Calculated properties

We ran r²SCAN on an In atom (bonded to 5 O; 3.73 Å from the defect) at interstitial H (charge -1; as a hydroxyl; nearest metals In at 2.6 Å, Ga at 2.7 Å, In at 2.7 Å, In at 3.1 Å and Zn at 3.2 Å) in a-InGaZnO (In:Ga:Zn = 10:1:1) (remark: not checked against measurements; a learned potential made the glass; metals trap two of the electrons, and in HSE06 such forms are almost never as stable as charge +1; includes a lasting rearrangement of the glass; without the cell's charged background, about 0.2 eV higher per unit of positive charge; with the core hole its sign may differ) and found that its initial-state In 1s binding energy relative to the average for indium in the defect-free film is 0.18 eV and its initial-state ΔBE(In 1s) vs. the same atom without the defect is -0.01 eV.

When an O atom (bonded to 2 In, 1 Ga and 1 Zn; 2.84 Å from the defect) at an O vacancy holding one H (charge -1; as H on metal; the missing O was bonded to 1 In, 1 Ga and 1 Zn; nearest metals In at 1.7 Å, In at 2.0 Å, In at 2.3 Å, Zn at 2.3 Å and Zn at 3.7 Å) in amorphous In-Ga-Zn oxide (In:Ga:Zn = 5:1:6) is calculated with r²SCAN (remark: such values missed their lab check; a learned potential made the glass; the structure isn't a minimum in HSE06; metals trap two of the electrons, and in HSE06 such forms are almost never as stable as charge +1), the ¹⁷O quadrupolar coupling constant C_Q is 3.23 MHz and the EFG tensor asymmetry is 0.43.

We ran r²SCAN+rVV10 on rescaled PBEsol geometries on the Si impurity on the (0001) surface of ruthenium [P6₃/mmc] (unreconstructed, B-type step (close-packed, triangular microfacet) on the vicinal (011̄9) surface, mean terrace width 10.5 Å, alternating A and B steps, one Si per 8.1 Å of step edge) (remark: not checked against measurements) and found that its step binding energy (most stable step site vs. most stable terrace site, positive if the step is favored) is 0.35 eV, its step energy change Δβ per unit length (Si moved from terrace to step) is -43 meV/Å, its base-10 logarithm of the occupation of the most favourable step site relative to the most favourable terrace site (dilute Boltzmann approximation, 25 °C) is 5.9, its base-10 logarithm of the occupation of the most favourable step site relative to the most favourable terrace site (dilute Boltzmann approximation, 200 °C) is 3.7 and its base-10 logarithm of the occupation of the most favourable step site relative to the most favourable terrace site (dilute Boltzmann approximation, 400 °C) is 2.6.

When the gas-phase dissociative electron attachment e⁻ + CF3CH2CHF2 → CF3CH2CHF⁻ + F (parent molecule: 1,1,1,3,3-pentafluoropropane) is calculated with r²SCAN-D4//ωB97X-D3(BJ) (remark: not checked against measurements), the thermochemical threshold at 0 K is 4.37 eV.

When Si–O bond cleavage in Si(OSiH₃)₂F-OSiH₃ (a cluster model of SiO₂) by NH₃ in aqueous solution (with 3 extra explicit water molecules and 1 M etchant, via an associative route) is calculated with PBE0-D3(BJ)/SMD//B3LYP-D4 (remark: this method missed its lab check), the Gibbs free energy of the reactant complex relative to the separated reactants at 25 °C is 37.1 kJ mol⁻¹, the Gibbs energy of activation Δ‡G for TS1 measured from the isolated reactants (formation of the Si-N bond, 25 °C) is 62.3 kJ mol⁻¹, the free energy of intermediate 1 (adduct) at 25 °C with respect to the separated reactants is 28.7 kJ mol⁻¹, the G(TS2) − ΣG(isolated reactants) for the Si–O bond-forming step at 25 °C is 65.5 kJ mol⁻¹, the Gibbs free energy of the second intermediate (adduct) relative to the separated reactants at 25 °C is 51.1 kJ mol⁻¹ and the relative free energy of TS3 (3 H transfers, 25 °C, isolated reactants = 0) is 78.5 kJ mol⁻¹.

When a Ga atom (neighbours O at 1.84, 1.85 and 1.91 Å; nearest metal Zn at 2.71 Å; 1.87 Å from the defect) with the most spin in its sphere at an O vacancy (charge +1; the missing O was bonded to 2 In and 1 Ga; nearest metals Ga at 1.9 Å, In at 2.2 Å, In at 2.3 Å, Zn at 2.9 Å and In at 3.7 Å) in a-InGaZnO (In:Ga:Zn = 1:2:1) is calculated with LAK on r²SCAN geometries (remark: a learned potential made the glass; this form is never the stable one in HSE06), the s-projected atomic spin population (PAW sphere) is 0.085 electrons, the p component of the local spin magnetization in the PAW sphere is 0.085 electrons and the on-site d spin population (PAW sphere) is 0.005 electrons.

We ran B3LYP-D4/C-PCM with no outer waters on [Sn(OH)₂(H₂O)₄]²⁺(aq) (octahedral, S = 0) and found that its O-H bond distance (most positive H) is 0.975 Å, its ZPE correction is 330.6 kJ mol⁻¹ and its CN of Sn is 6.

We ran r²SCAN on an O atom (bonded to 2 Ga and 2 Zn; 3.21 Å from the defect) at an O vacancy holding one H (charge +1; as H on metal; the missing O was bonded to 2 In and 2 Zn; nearest metals Zn at 1.8 Å, Zn at 1.8 Å, In at 2.6 Å, In at 2.7 Å and Ga at 2.8 Å) in amorphous InGaZnO4 (cooled at 270 K/ps) (remark: not checked against measurements; a learned potential made the glass; without the cell's charged background, about 0.2 eV higher per unit of positive charge; with the core hole its sign may differ) and found that its initial-state O 1s binding energy relative to the average for oxygen in the defect-free film is 0.81 eV and its initial-state ΔBE(O 1s) vs. the same atom without the defect is 0.00 eV.

We ran RPBE//rev-vdW-DF2 on *CNH₂ → *CNH + *H over Mo(321) (remark: not checked against measurements) and found that its reaction energy at infinite separation of the adsorbed species is -0.71 eV.

When an O interstitial defect (Oᵢ) in 4H-silicon carbide [P6₃mc] (4H polytype, charge +1, spin 1/2, about Cs symmetry, nucleus: Si with 1 O at 1.76 Å and 3 C at 1.83 to 1.86 Å, 2.55 Å from the atom with the most spin, mean of 2 alike) is calculated with DD-PBE0 on HSE06 geometries (remark: the isotropic part lacks core polarization), the A_iso(²⁹Si) is -23.4 MHz and the anisotropic ²⁹Si hyperfine constant b (A∥ = a + 2b) is -1.78 MHz.

We ran LAK + Boltzmann transport with a constant mean free path on tetragonal dichromium boride (r2SCAN-optimized geometry) (remark: not checked against measurements; the lattice has imaginary phonons at 295 K in one or more functionals) and found that its orbital magnetoresistance with the field perpendicular to the current (three-axis average, field × mean free path = 100 T nm) is 1.9 %, its orbital magnetoresistance with the field perpendicular to the current (three-axis average, field × mean free path = 1000 T nm) is 43 %, its orbital LMR at B × MFP = 100 T nm (mean of three axes) is 1.0 % and its orbital LMR at B × MFP = 1000 T nm (mean of three axes) is 18 %.

When the ligand transfer F* + Sn(acac)2 → acac* + SnF(acac), which hands acac to a top Al atom (originally bonded to 4 F and 2 O) on glassy AlOF (simulation cell with a 1.39 nm² cross-section parallel to the surface) is calculated with r²SCAN+rVV10 (remark: not checked against measurements; one site of one small amorphous model; the starting site has a lower form), the adsorption energy E_ads prior to reaction, with negative values for exothermic adsorption is -1.91 eV, the reaction energy to the adsorbed products, referenced to the separated reactants, excluding desorption is 0.21 eV and the net reaction energy including product desorption, relative to the separated reactants, for the lowest-energy surface form found is -0.91 eV.

When the formation of the SbI⁺/I⁻ ion pair in electron collisions with free SbI₂ molecules is calculated with PBE0-D3(BJ)//ωB97X-D3(BJ) (remark: not checked against measurements), the thermochemical threshold at 0 K is 7.17 eV.

We ran HSE06 band edges on the r²SCAN+rVV10 line-up on a shorted capacitor of wurtzite Al0.67Sc0.33N (0001) between Al(111) electrodes (8 cation planes thick, ordered alloy with zigzag chains of the rarer cation, fcc Al strained to fit the film, abrupt single-domain model, with 1/3 H added for each outermost cation at its top interface, polarized toward the top interface) (remark: this method missed its lab check; an electrode reconstructed) and found that its Schottky barrier for electrons ΦBn (P away from the contact) is 1.18 eV, its electron barrier height for polarization directed toward the interface is 1.25 eV, its hole barrier height for polarization directed away from the interface is 3.01 eV and its hole injection barrier at the electrode to which the polarization points is 2.94 eV.

We ran RPBE//rev-vdW-DF2 on I* on Hf/N-terminated HfN(100) (remark: the same calculation in rev-vdW-DF2 missed its lab check; the program warned about an electronic state) and found that its adsorbate binding energy (negative = attractive) is -3.36 eV and its E_form using HI gas and H₂ gas as references is -2.33 eV.

We ran HSE06 on r²SCAN+rVV10 geometries on orthorhombic antipolar Hf₀.₅Zr₀.₅O₂ (space group No. 61, Pbca) containing magnesium on 3.12% of its cation sites and charge-balancing oxygen vacancies on 1.56% of its O sites (on a (001) polar-phase template at 0% epitaxial strain, in its own energetically favored orientation, one Zr₁₆Hf₁₅MgO₆₃ quasirandom configuration) (remark: not checked against measurements) and found that its energy relative to the polar o-phase (Pca2_1) film is -6.8 meV per formula unit.

When a-Ga-Zn-O (Ga:Zn = 2:1) containing an H_i defect (q = -1, H–Ga = 1.69 and 1.76 Å, nearest O at 2.39 Å from H) is calculated with r²SCAN (remark: a learned potential made the glass; this method's wavenumbers just missed their lab check), the highest hydrogen mode frequency, harmonic is 1619 cm^-1 and the net atomic charge of H from Bader analysis is -0.49 e.

We ran r²SCAN on an In atom (bonded to 5 O; 2.66 Å from the defect) at an O vacancy (charge +2; the missing O was bonded to 4 In; nearest metals In at 2.1 Å, In at 2.5 Å, In at 2.6 Å, In at 2.7 Å and Zn at 3.6 Å) in amorphous In-Ga-Zn oxide (In:Ga:Zn = 2:1:1) (remark: not checked against measurements; a learned potential made the glass; without the cell's charged background, about 0.2 eV higher per unit of positive charge; with the core hole its sign may differ) and found that its initial-state In 1s binding energy relative to the average for indium in the defect-free film is 0.28 eV and its initial-state ΔBE(In 1s) vs. the same atom without the defect is 0.71 eV.

We ran HSE06 on a Cl interstitial defect (Clᵢ) in silicon (overall spin moment 0 μB when the defect charge is +1, 1 μB when it is 0) (remark: depends on the cell's size; from an extrapolated curve; such barriers missed their lab check, and real ones can be far lower) and found that its classical electron trapping barrier from configuration-coordinate potential energy curves, defect charge +1 before capture is 0.03 eV.

When the reactant complex of the gas-phase ligand exchange WOCl4 + Al(N(CH3)2)3 → WO(N(CH3)2)Cl3 + Al(N(CH3)2)2Cl (spin multiplicity 1) is calculated with PBE0-D3(BJ)//ωB97X-D3(BJ) (remark: not checked against measurements), the enthalpy relative to the separated reactants at 298 K is -110.1 kJ mol⁻¹.

We ran r²SCAN-D4//ωB97X-D3(BJ) on the gas-phase dissociative ionization e⁻ + SiHFBr2 → SiHFBr⁺ + Br + 2 e⁻ (remark: not checked against measurements) and found that its thermochemical threshold at 0 K is 12.04 eV.

When SiCl₂F* → SiCl₂* + F* on the Si-terminated NiSi₂(111) surface is calculated with optB88-vdW//rev-vdW-DF2 (remark: the same calculation in rev-vdW-DF2 missed its lab check), the energy barrier for the surface reaction from the adsorbed initial state is 1.14 eV.

We ran r²SCAN with semicore states on an O atom (bonded to 2 In and 2 Zn at 2.02 to 2.14 Å) in amorphous indium-zinc oxide (1:2 In:Zn) (undefected host, quenched structure no. 1) (remark: such values missed their lab check; a learned potential made the glass) and found that its ¹⁷O quadrupolar coupling constant C_Q is -1.82 MHz.

When a C atom (in C2H6Ga; bonded to 3 H and Ga; one of 2 alike) of the adsorbed product of the step O-H* + GaMe3 → O-GaMe2* + CH4 on hydroxylated α-Al₂O₃(0001) surface with 15.3 bridging OH groups per nm² (adsorbed at an areal density of 0.73/nm²) is calculated with HSE06 ΔSCF on r²SCAN+rVV10 geometries (remark: not checked against measurements; the product may have lower forms), the C 1s core-level shift (CLS) referenced to C with 3 H and one Ga as bonded neighbors in the free TMGa molecule is -1.36 eV.